First-principles data

HgPb2Br4 [C2/m] was studied in rev-vdW-DF2, where its bulk modulus B equals 9 GPa.